First-principles data

crystal	space group	method	remark	highest zone-center phonon frequency [cm-1]
Ba₃GeO	Imma	r²SCAN	without LO-TO splitting	305